Crystal	Case	Method	Remark	Result
Al_Nb substitutional defect in amorphous Ni60Nb40	site-averaged	RPBE on r2SCAN geometries	not checked against measurements; a learned potential made the glass; only 2 sites gave a value; sites were chosen for an easy hop of the host's atom	binding energy to a neighbouring Nb vacancy (positive if they attract) -0.05 eV; barrier to hop into a neighbouring Nb vacancy 0.46 eV
Ti_Nb substitutional defect in amorphous NbN	site-averaged	DFT (r2SCAN)	not checked against measurements; a learned potential made the glass; sites were chosen for an easy hop of the host's atom	binding energy to a neighbouring Nb vacancy (positive if they attract) 0.01 eV; barrier to hop into a neighbouring Nb vacancy 1.04 eV; activation energy of the vacancy hop relative to Nb's own (barrier difference less binding) -0.39 eV
Rh_Nb substitutional defect in amorphous NbN	site-averaged	RPBE on r2SCAN geometries	not checked against measurements; a learned potential made the glass; sites were chosen for an easy hop of the host's atom	binding energy to a neighbouring Nb vacancy (positive if they attract) -0.13 eV
Al_Nb substitutional defect in amorphous NbN	site-averaged	DFT (r2SCAN)	not checked against measurements; a learned potential made the glass; sites were chosen for an easy hop of the host's atom	binding energy to a neighbouring Nb vacancy (positive if they attract) 0.13 eV; barrier to hop into a neighbouring Nb vacancy 0.68 eV; activation energy of the vacancy hop relative to Nb's own (barrier difference less binding) -1.05 eV